Calculated properties

ωB97X-D3(BJ) predicts that the gas-phase silylation reaction WO2Cl2 + SiHCl3 → WO2(SiCl3)Cl + HCl has a d(W–Si) of the new bond in the first product of 2.54 angstrom, a Mayer bond order of the new W-Si bond in the first product of 0.86, a net atomic charge of W in the first product by Hirshfeld partitioning of 0.67 e, a length of the newly formed H–Cl bond in the second product of 1.28 angstrom and a Mayer bond order of the second product's new hydrogen–chlorine bond of 0.99.